| Formula | Space group | System | Method | Remark | Result |
|---|---|---|---|---|---|
| HfZrO4 | P-4m2 | +4.5% shear strain between [001] and [110] | GGA-PBEsol | - | avg. NN distance rNN 2.062 angstrom; minimum first-shell coordination distance d_min of O 2.055 angstrom; distance from oxygen to the furthest atom in its first coordination sphere 2.072 angstrom |
| MgSn3O4 (magnesium tin oxide) | - | ultrathin sheet | GGA-PBE | - | avg. NN distance rNN 2.119 angstrom; distance between the outermost atomic planes 2.399 angstrom; lattice parameter a 3.891 angstrom; lattice parameter b 7.743 angstrom; Mg-site bond length averaged over the 4 nearest neighbours 2.003 angstrom |
| CdHgSTe | R3m | +0.75% shear strain between [1-100] and [0001] | GGA-PBEsol | - | avg. NN distance rNN 2.602 angstrom; minimum first-shell coordination distance d_min of Te 2.764 angstrom; distance from tellurium to the furthest atom in its first coordination sphere 2.815 angstrom |
| rock salt lead selenide | - | (001) in-plane biaxial strain of +1.6%, no out-of-plane cell relaxation | GGA-PBE | - | avg. NN distance rNN 3.106 angstrom; minimum first-shell coordination distance d_min of Se 3.106 angstrom; distance from selenium to the furthest atom in its first coordination sphere 3.156 angstrom |
| CaMnO2 | R-3m | on the lattice of EuMnO2 | GGA-PBE | - | avg. NN distance rNN 2.366 angstrom; Ca-site bond length averaged over the 6 nearest neighbours 2.429 angstrom |
| intermetallic PdCuSn8 | C222 | lattice fixed to that of PdAuSn8 | GGA-PBE | - | avg. NN distance rNN 2.834 angstrom; Cu-site bond length averaged over the 8 nearest neighbours 2.832 angstrom |
| normal spinel magnesium gallate | - | (001) in-plane biaxial strain of -3%, no out-of-plane cell relaxation | GGA-PBEsol | - | avg. NN distance rNN 1.933 angstrom; minimum first-shell coordination distance d_min of O 1.922 angstrom; distance from oxygen to the furthest atom in its first coordination sphere 1.983 angstrom |
| CdZn2Te3 (cadmium zinc telluride) | P3m1 | [1-100] axis strained by +2%, remaining dimensions unchanged | GGA-PBE | - | avg. NN distance rNN 2.715 angstrom; minimum first-shell coordination distance d_min of Cd 2.824 angstrom; distance from cadmium to the furthest atom in its first coordination sphere 2.861 angstrom |
| TiRuSb (titanium ruthenium antimonide) | F-43m | lattice fixed to that of TiNiSb | GGA-PBEsol | - | avg. NN distance rNN 2.543 angstrom; Ru-site bond length averaged over the 8 nearest neighbours 2.543 angstrom |
| Pt2MnSe3 (platinum manganese selenide) | P-3m1 | lattice fixed to that of Pt2HgSe3 | DFT-LDA | - | avg. NN distance rNN 2.517 angstrom; Mn-site bond length averaged over the 6 nearest neighbours 2.838 angstrom |
| Ta6O13 (tantalum oxide) | C2/m | (001) in-plane biaxial strain of +2.4%, no out-of-plane cell relaxation | GGA-PBE | - | avg. NN distance rNN 1.968 angstrom; minimum first-shell coordination distance d_min of Ta 1.822 angstrom; distance from tantalum to the furthest atom in its first coordination sphere 2.181 angstrom |
| AlAs | F-43m | on the lattice of AlP | GGA-PBE | - | avg. NN distance rNN 2.385 angstrom; As-site bond length averaged over the 4 nearest neighbours 2.385 angstrom |
| Sn3SSeTe | I4mm | (100) in-plane biaxial strain of +2%, no out-of-plane cell relaxation | GGA-PBEsol | - | avg. NN distance rNN 2.839 angstrom; minimum first-shell coordination distance d_min of Se 2.785 angstrom; distance from selenium to the furthest atom in its first coordination sphere 3.589 angstrom |
| ZrCrN2 | P-6m2 | on the lattice of ZrMoN2 | GGA-PBEsol | doubtful | avg. NN distance rNN 2.170 angstrom; Cr-site bond length averaged over the 6 nearest neighbours 2.101 angstrom |
| cubic cesium silver bismuth chloride | - | (111) in-plane biaxial strain of -3.6%, no out-of-plane cell relaxation | r²SCAN | - | avg. NN distance rNN 2.829 angstrom; minimum first-shell coordination distance d_min of Cl 2.608 angstrom; distance from chlorine to the furthest atom in its first coordination sphere 2.666 angstrom |
| SnGeBi4Te8 | - | ultrathin sheet, under an in-plane biaxial strain of +2.4% | r²SCAN | - | avg. NN distance rNN 3.073 angstrom; distance between the outermost atomic planes 10.90 angstrom; minimum first-shell coordination distance d_min of Ge 3.062 angstrom; distance from germanium to the furthest atom in its first coordination sphere 3.070 angstrom |
| Al3NP2 | C222 | +2% uniaxial strain along [100], other dimensions held | GGA-PBEsol | - | avg. NN distance rNN 2.108 angstrom; minimum first-shell coordination distance d_min of P 2.312 angstrom; distance from phosphorus to the furthest atom in its first coordination sphere 2.377 angstrom |
| TiSn2S3Se3 | P3m1 | [1-100] axis strained uniaxially by -0.8% | PBE+D3(BJ) | doubtful: the cells may differ in a second way, such as a distortion that only some of them made, so their differences needn't come from the stated change | avg. NN distance rNN 2.565 angstrom; minimum first-shell coordination distance d_min of Ti 2.434 angstrom; distance from titanium to the furthest atom in its first coordination sphere 2.633 angstrom |
| intermetallic Ag4AuCuSn2 | Amm2 | lattice fixed to that of Ni4AuCuSn2 | GGA-PBEsol | - | avg. NN distance rNN 2.617 angstrom; Ag-site bond length averaged over the 12 nearest neighbours 2.683 angstrom |
| Cd2BiI (cadmium bismuth iodide) | - | ultrathin sheet | GGA-PBE | - | avg. NN distance rNN 2.934 angstrom; distance between the outermost atomic planes 4.230 angstrom; lattice parameter a 4.934 angstrom; Bi-site bond length averaged over the 4 nearest neighbours 2.865 angstrom |
| TaNb2CN2 | Imm2 | (001) in-plane biaxial strain of +3%, no out-of-plane cell relaxation | r²SCAN | - | avg. NN distance rNN 2.214 angstrom; minimum first-shell coordination distance d_min of C 2.154 angstrom; distance from carbon to the furthest atom in its first coordination sphere 2.261 angstrom |
| zinc germanium nitride (ZnGeN2) | P-6m2 | lattice fixed to that of ZnSiN2 | PBE+D3(BJ) | - | avg. NN distance rNN 1.811 angstrom; Ge-site bond length averaged over the 3 nearest neighbours 1.811 angstrom |
| BaCaTi2O6 (barium calcium titanium oxide) | P4/mmm | lattice fixed to that of BaSrTi2O6 | GGA-PBEsol | - | avg. NN distance rNN 2.113 angstrom; Ca-site bond length averaged over the 12 nearest neighbours 2.736 angstrom |
| intermetallic LaAu | Cmcm | +2.25% [100]/[001] shear strain | r²SCAN | - | avg. NN distance rNN 3.139 angstrom; minimum first-shell coordination distance d_min of Au 3.139 angstrom; distance from gold to the furthest atom in its first coordination sphere 3.246 angstrom |
| SnO | - | sheet, +1% uniaxial strain along a shortest lattice vector | r²SCAN | - | avg. NN distance rNN 2.220 angstrom; distance between the outermost atomic planes 2.354 angstrom; minimum first-shell coordination distance d_min of Sn 2.220 angstrom; distance from tin to the furthest atom in its first coordination sphere 2.231 angstrom; resulting in-plane strain in the transverse direction -0.990 % |
| ReWTe4 (rhenium tungsten telluride) | - | ultrathin sheet | GGA-PBEsol | - | avg. NN distance rNN 2.698 angstrom; distance between the outermost atomic planes 4.072 angstrom; lattice parameter a 3.347 angstrom; lattice parameter b 6.107 angstrom; Re-site bond length averaged over the 6 nearest neighbours 2.742 angstrom |
| GeSi2O6 | C222 | +1% biaxial strain in the (001) plane, other dimensions held | DFT-LDA | - | avg. NN distance rNN 1.628 angstrom; minimum first-shell coordination distance d_min of O 1.614 angstrom; distance from oxygen to the furthest atom in its first coordination sphere 1.727 angstrom |
| molybdenum trioxide (MoO3) | - | ultrathin sheet, under an in-plane biaxial strain of +2% | GGA-PBEsol | - | avg. NN distance rNN 1.766 angstrom; distance between the outermost atomic planes 6.143 angstrom; minimum first-shell coordination distance d_min of Mo 1.674 angstrom |
| WTaS4 (tungsten tantalum sulfide) | - | ultrathin sheet | GGA-PBE | - | avg. NN distance rNN 2.436 angstrom; distance between the outermost atomic planes 3.138 angstrom; lattice parameter a 3.272 angstrom; lattice parameter b 5.685 angstrom; Ta-site bond length averaged over the 6 nearest neighbours 2.466 angstrom |
| manganese(II) chloride (MnCl2) | C2/m | (001) in-plane biaxial strain of -3%, no out-of-plane cell relaxation | rev-vdW-DF2 | - | avg. NN distance rNN 2.495 angstrom; minimum first-shell coordination distance d_min of Cl 2.495 angstrom; distance from chlorine to the furthest atom in its first coordination sphere 2.501 angstrom |
| YScAlN3 (yttrium scandium aluminum nitride) | P3m1 | [1-100] axis strained by +1.6%, remaining dimensions unchanged | GGA-PBE | - | avg. NN distance rNN 2.235 angstrom; minimum first-shell coordination distance d_min of Y 2.369 angstrom; distance from yttrium to the furthest atom in its first coordination sphere 2.376 angstrom |
| Cd3PbS3Se | P3m1 | lattice fixed to that of Cd3HgS3Se | GGA-PBEsol | - | avg. NN distance rNN 2.515 angstrom; Pb-site bond length averaged over the 4 nearest neighbours 2.763 angstrom |